Computed values

Crystal	Case	Method	Number of surviving N vacancies	Number of surviving O vacancies	Number of surviving Si vacancies	Final count of defect atoms (interstitials + shifted atoms + antisites)	Number of atoms relocated to another lattice site of their own species	Final PKA distance d<sub>final</sub> from its starting site [Å]
Si<sub>2</sub>N<sub>2</sub>O	nitrogen recoil atom, sinoite structure, axes c < b < a, bonded to 3 Si, 200-atom cell at 0 K, kicked about 3° off the line of one of its bonds, away from that neighbour, 60° from pointing at a bonded neighbour, 14° from the c axis, on a line that passes 1.1 Å from the N atom 2.5 Å ahead, one trajectory after a recoil of 15.7 eV	r²SCAN molecular dynamics	1	0.00	0.00	1	1	2.6